We ran r2SCAN+rVV10 on carbon ditelluride (CTe2) (P41212) (P = 2 GPa) and found that its enthalpy relative to the P42/mnm structure is -260.2 meV/atom.

We ran SCAN on carbon diselenide (CSe2) (Pa-3) (P = 4 GPa) (remark: doubtful: it includes the strain energy of another functional's geometry) and found that its enthalpy relative to the P42/mnm structure is -16.76 meV/atom.

When CS2 (Cmce) (at 2 GPa) is calculated with PET-OMat-S+D3(BJ) (machine-learned potential), the enthalpy relative to the P42/mnm structure is -20.60 meV/atom.